Simulation summary

HSE06//r²SCAN+rVV10 gives a rearranged form of amorphous Si3N4 with NH2 and NH, after replacing 1.7 NH2 per nm² by Cl (1.16 nm² cell) (remark: one patch of a glass that a learned potential made) a highest occupied level of the slab's upper half (relative to vacuum) of -6.24 eV and a lowest unoccupied level of the slab's upper half (relative to vacuum) of -1.04 eV.

LC-ωPBE-D3(BJ)/SMD//B3LYP-D4 gives the aqueous oxidation of the Si-C bond of Si(OSiH3)3-CH3 (a cluster model of a low-k organosilicate) by HO2⁻ (3 further explicit waters, etchant at 1 mol/L, multistep oxidation) (remark: this method missed its lab check) a Gibbs energy barrier at 25 °C (largest rise from the reactants or any minimum reached first) of 147.9 kJ/mol and a log10 of the Eyring rate per bond in s⁻¹ (25 °C, 1 mol/L of etchant) of -13.1.

transition-state theory on HSE06-D3(BJ)//r²SCAN+rVV10 predicts that the reaction O-[C3H9Si]* + Hf(NMe2)4 → O-Hf(NMe2)3* + [C3H9Si]NMe2 (Hf(NMe2)4 = tetrakis(dimethylamido)hafnium) at a full inhibitor layer of (dimethylamino)trimethylsilane (bound by SiMe3(NMe2) + H* → SiC3H9* + C2H7N; 2.7 per nm²), less one molecule per cell, on amorphous MoO3, OH coverage 4.1 nm⁻² (native MoOx model) (1.46 nm² periodic slab, gas held at 10 Pa) (remark: not checked against measurements; from a constrained structure, not a true saddle; its electronic state is in doubt; may be too low, as electrons probably enter the slab's coarsely sampled conduction band; one patch of a glass that a learned potential made; with estimated vibrations) has a log10 of the rate constant of the reaction from the adsorbed state in s⁻¹ (250 °C) of -15.6.

harmonic transition-state theory on rev-vdW-DF2 predicts that the reaction AlH(CH3)2* → Al(CH3)2* + H* on Al/Ir-terminated IrAl(110) (remark: this method missed its lab check on barriers; a bond is so stretched that an adsorbate may be little more than its pieces; it probably has a faster way to split) has a log10 of the forward rate constant in s⁻¹ (200 °C) of 10.5, a log10 of the forward rate constant in s⁻¹ (300 °C) of 11.0 and a log10 of the forward rate constant in s⁻¹ (400 °C) of 11.4.

DFT-r2SCAN gives a H–Si defect pair (H(i)–Si(Hf)) in HZO in Pc (polar orthorhombic phase, alternating Hf and Zr (001) layers, charge state -1, C1 symmetry) a bond length H-Si (at the defect) of 1.400 Å and a net spin moment of 0 μB.

r²SCAN-D4//ωB97X-D3(BJ) predicts that dissociative electron attachment to gas-phase Ge(O)H yielding O⁻ and GeH (remark: not checked against measurements) has a thermochemical threshold energy at 0 K of 3.31 eV.

LAK ΔSCF on r²SCAN geometries gives an added O atom (bonded to 2 Hf at 2.04 to 2.09 Å and 1 Ti at 2.41 Å; 2.1 Å into the monoclinic HfO2(001) from the electrode's outer plane) at interstitial O (2.1 Å into the monoclinic HfO2(001) from the electrode's outer plane) in a stack of Ti3AlC–monoclinic HfO2–Ti3AlC junction with all three layers (001)-oriented (remark: atoms' shifts narrowly missed their lab check; one small model of the interface; includes a wider rearrangement of the stack; the stack's own moments are left out; the oxide's binding energies are probably too high) a core-level O 1s binding energy (from the Fermi level, calibrated to one measured line) of 530.41 eV.

r²SCAN+rVV10//rev-vdW-DF2 predicts that the dissociation of adsorbed HCHO into adsorbed HCO and H on the Ir(111) surface precovered with 1.9 MeCp ligands per nm² (periodic surface cell of 1.61 square nanometres) (remark: the same calculation in rev-vdW-DF2 missed its lab check on clean surfaces' barriers; the saddle is mainly another motion than the bond's breaking) has an activation barrier from the adsorbed reactant of 0.13 eV and a reverse activation barrier from the separately adsorbed products of 0.78 eV.

r²SCAN-D4//ωB97X-D3(BJ) predicts that dissociative electron attachment to gas-phase SbO2Cl yielding SbOCl⁻ + O (remark: not checked against measurements) has a thermochemical threshold energy at 0 K of 0.35 eV.

DFT-r2SCAN predicts that a Ga atom (bonded to 4 O; 3.68 Å from the defect) at an O vacancy holding one H (charge +1; as H on metal; the missing O was bonded to 1 Ga and 3 Zn; nearest metals Ga at 1.8 Å, Zn at 2.1 Å, Zn at 2.3 Å, Zn at 2.8 Å and Zn at 2.9 Å) in a-InGaZnO4 (cooling rate 270 K/ps) (remark: not checked against measurements; a learned potential made the glass; without the cell's charged background, about 0.2 eV higher per unit of positive charge; with the core hole its sign may differ) has an initial-state Ga 1s binding-energy shift (relative to its element's mean in the defect-free film) of -0.07 eV and an initial-state Ga 1s binding-energy shift (relative to the same atom without the defect) of -0.03 eV.

DFT-r2SCAN gives a vacancy of Zn in wurtzite ZnO in P63mc (net spin 2 μB at charge 0 and 1 μB at charge -1) (remark: such energies were too low in their lab check) a vertical emission energy if radiative (electron capture at charge 0) of 0.82 eV and a vertical photoionization energy (hole release from charge 0) of 0.44 eV.

transition-state theory on RPBE//r²SCAN+rVV10 predicts that the etch step (*O)2SiF2 + PF3(g) → (*O)SiF3 + *OPF2 (PF3 breaking the Si-O back bond; once the site has reacted with 1 HF) on OH-terminated SiO2(101) (α-cristobalite, single silanols, 4.9 OH nm⁻²) (lateral cell size: 1.63 nm²) (remark: r2SCAN+rVV10 missed its lab check on barriers) has a log10 of the rate of crossing the barrier in s⁻¹ (from the gas at 1 Torr, per free site, 25 °C) of -43.5, a log10 of the rate of crossing the barrier in s⁻¹ (from the gas at 1 Torr, per free site, 250 °C) of -24.8 and a log10 of the rate of crossing the barrier in s⁻¹ (from the gas at 1 Torr, per free site, 600 °C) of -14.7.

r²SCAN+rVV10 predicts that an N atom (bonded to 3 C, and to Mo of the surface; one of 2 alike) of intact adsorbed 1,3-dimethylimidazol-2-ylidene on pristine molybdenum (110) substrate (adsorbate coverage of 0.89 per nm²) has a shortest bond length N-C of 1.45 Å, a longest bond length N-C of 1.46 Å, a bond length N-Mo (to the surface) of 2.11 Å and a height above the adsorbate-free surface's top heavy atom of 2.1 Å.

rev-vdW-DF2 gives CH2CC adsorbed on Al/Rh-terminated RhAl(110) a shortest bond from adsorbate C to surface Rh of 1.98 Å, a shortest bond from adsorbate C to surface Al of 2.21 Å, a longest C-C bond length within the adsorbate of 1.41 Å and a C-H bond length within the adsorbate of 1.09 Å.

r²SCAN-D4//ωB97X-D3(BJ) gives gaseous AsH(SiH3) (name: hydrido(silyl)arsenic) (remark: not checked against measurements) a vertical ionization energy of 9.20 eV, an adiabatic ionization energy (the cation is rearranged) of 8.13 eV, a vertical electron affinity of 1.55 eV, an adiabatic electron affinity of 1.71 eV and an anion vertical detachment energy of 1.81 eV.

rev-vdW-DF2 predicts that the reaction Ni(EtCp)* → Ni* + (EtCp)* on Si-terminated NiSi2(111) has a Ni-C distance in the transition state (breaking bond) of 2.74 Å, a magnitude of the transition state's imaginary frequency (rigid slab) of 84 cm-1, a net Bader charge on the adsorbate in the transition state of -0.72 e and a zero-point correction to the forward barrier of -0.03 eV.